Calculated properties

[DD-r2SCAN] monoclinic ZrO2 (P21/c), Tc on Zr's site, net spin 1 μB at charge +2 and 2 μB at charge +1 (remark: such values missed their lab check): E(q = +2, Req of q = +1) − E(q = +2, Req of q = +2) = 0.96 eV, Huang–Rhys factor in charge state +2, starting from the geometry of charge state +1 = 21, effective phonon energy ħΩ in charge state +2, along the +2/+1 configuration coordinate = 38 meV, E(q = +1, Req of q = +2) − E(q = +1, Req of q = +1) = 1.04 eV, Huang–Rhys factor in charge state +1, starting from the geometry of charge state +2 = 24, effective phonon energy ħΩ in charge state +1, along the +2/+1 configuration coordinate = 37 meV
[HSE06 hybrid DFT] interstitial H atom in the vicinity of the a-La₂O₃/a-HfO₂ interface, 6.3 Å into the amorphous La2O3 from interface 2, bonded to 1 O at charge +1, bonded to 4 La at charge -1 (remark: one site in one model; the H stays a proton, with its electrons on the stack's own atoms): net spin moment, q = 0 = 1 Bohr magnetons, distance from the H atom to its nearest bonded neighbor, O, in the 0 charge state = 0.982 Å, IAO partial charge on H (charge state 0) = 0.30 e, largest Hirshfeld-projected spin on any one atom, an La atom, charge state 0 = 0.21 Bohr magnetons
[optB88-vdW//rev-vdW-DF2] reaction Ru(PhEt)* → Ru(cyclo[C(CH2CH2)CHCHCHCHCH])* + H* on Ru(10-15) precovered with 13.3 O per nm², 1.35 nm² cell, PhEt: ethylbenzene (remark: the same calculation in rev-vdW-DF2 missed its lab check on clean surfaces' barriers; the layer rearranges into a higher form than its reference, and a lower one may exist; the surface itself rearranges; the search may have missed a lower arrangement of the layer): reverse reaction barrier with respect to separately adsorbed products = 0.99 eV
[HSE06-D3(BJ)//r2SCAN+rVV10] LiF (bulk) (Fm-3m), etch reaction LiF(s) + 2 THF(g) → LiF(THF)2(g) (remark: only r2SCAN+rVV10 has a lab check's verdict): net reaction energy per atom removed = 1.49 eV
[r2SCAN meta-GGA] C atom at the Σ3 twist boundary on the (110) plane of bcc W, most stable site, one solute atom per 0.85 nm²: minimum C-W distance from the solute = 2.04 Å, net Bader charge of the C solute = -1.72 e, site volume of the C solute from Voronoi tessellation = 9.4 Å³
[binary-encounter-Bethe (BEB) theory on G0W0 levels//ωB97X-D3(BJ)] gaseous InCl2(AsH3), name: (arsine)dichloroindium (remark: not checked against measurements): incident electron energy at maximum ionization cross section = 65 eV
[HISS] BN (boron nitride) (F-43m), N_B, net spin 1 μB at charge -1 and 0 μB at charge -2, in a metastable form at charge -2 (remark: such barriers missed their lab check, and real ones can be far lower): height of the crossing point above the initial-state minimum in the configuration coordinate diagram, electron capture at q = -1 = 0.02 eV, Marcus barrier height for electron trapping at the defect with charge -1 = 0.01 eV
[r2SCAN meta-GGA] amorphous In-Ga-Zn-O (In:Ga:Zn = 3:1:1), O atom (bonded to 4 In; 3.23 Å from the defect) at an O vacancy with one H 2.9 Å away (charge -1; as H on metal; the missing O was bonded to 2 In, 1 Ga and 1 Zn; the metals nearest to the vacant site are In at 1.4 Å, Ga at 1.7 Å, In at 2.5 Å, Zn at 2.5 Å and In at 3.6 Å) (remark: not checked against measurements; a learned potential made the glass; metals trap two of the electrons, and in HSE06 such forms are almost never as stable as charge +1; without the cell's charged background, about 0.2 eV higher per unit of positive charge; with the core hole its sign may differ): O 1s binding energy shift in the initial-state approximation, relative to the O mean in the pristine film = -0.37 eV, O 1s binding energy shift in the initial-state approximation, relative to the same atom without the defect = -0.18 eV